DFT results

crystal	symmetry	case	functional	remark	result
WC	P-6m2	WC-type structure, in compression along [10-10], other stresses relaxed	r²SCAN	-	volume change (at 0.8% compressive strain) -0.5 %; volume change (at 2% compressive strain) -1.1 %; volume change (at 4% compressive strain) -2.2 %; volume change (at 6% compressive strain) -3.3 %; volume change (at 8% compressive strain) -4.3 %; volume change (at 10% compressive strain) -5.3 %
α-cristobalite SiO₂(101) with a single-silanol density of 4.9 nm⁻²	-	reaction O-AlMe(OiPr)* + N2H4 → O-Al(OiPr)(NHNH2)* + CH4 (co-reactant's ligand exchange; following O-H* + AlMe2(OiPr) → O-AlMe(OiPr)* + CH4; the grafted Al is bonded to one O and one OH of the surface), cell area 1.63 nm²	r2SCAN+rVV10	this method missed its lab check on barriers	activation barrier (from the adsorbed state) 1.48 eV; transition-state energy (relative to the separated reactants) 0.47 eV; reverse barrier (from the adsorbed products) 1.34 eV
cubic Y2O3	Ia-3	vacancy of Y, on the Y site with 6 O neighbours at a mean 2.28 Å, net spin 0 μB at charge -1 and 1 μB at charge -2, in a metastable form at charge -1	HISS	one charge is never the lowest (negative U); a lower electronic state was found; one charge would lose its carrier to a band; the host also self-traps holes; such values missed their lab check	vertical photoionization energy (hole release from charge -1) 0.67 eV
Ir(cod)(Cp)* + O* → Ir(cyclo[CCH₂CH₂CHCHCH₂CH₂CH])(Cp)* + OH* on Ir(100)	-	cod: 1,5-cyclooctadiene	RPBE//rev-vdW-DF2	this method puts whole depositions too far uphill; an adsorbate's ring lies on the surface, and has nearly left its metal	reaction energy (each species adsorbed separately) -2.04 eV